Task: estimate the rev-vdW-DF2 result for ordered HfPtS1.5Se2.5 [P3m1].
Answer: volume per atom 22 Å³/atom

Task: estimate the PBEsol result for intermetallic CoPt12Li3 [P4/mmm].
Answer: volume per atom 14 Å³/atom

Q: What does HSE06 give for BaSbO3 [C2/m] (+0.75% uniaxial strain along [001])?
A: The volume per atom is 15 Å³/atom.

Q: What does rigid-ion Morse (force field) give for Ca4TiSiO8 [Cmmm]?
A: The volume per atom is 12 Å³/atom.

Q: What does PBEsol give for Mn2Ga2AlIn [Pmm2] (Pmm2 order with 100% unlike pairs)?
A: The volume per atom is 17 Å³/atom.

Q: What does MACE-MPA-0 (machine-learned potential) give for ordered Mg0.5Cd0.5Se [P-4m2]?
A: The volume per atom is 29 Å³/atom.

Task: estimate the SevenNet-0 (machine-learned potential) result for Co3PtCu [R3m] (at 10 GPa).
Answer: volume per atom 12 Å³/atom

Q: What does PET-OMat-S (machine-learned potential) give for AuSbAs [P213]?
A: The volume per atom is 23 Å³/atom.